Simulation summary

With HSE06, we obtain for a V_O–Al complex (2 Al in place of 2 Hf adjacent to the vacancy) near the HfO₂/SiO₂ interface (both amorphous) (in the amorphous HfO₂, 1.2 Å away from interface 1) (remark: one site in one model; a nearby site is lower; a lower state of another sort isn't counted; a lower structure may be missing; includes a wider rearrangement of the stack; a hybrid's energy for a metal is a doubtful reference; not checked against measurements) a passivation reaction energy (negative if exothermic) exchanging atoms with fcc Al and hcp Hf (Fermi level at mid-gap of amorphous HfO2) of 2.15 eV.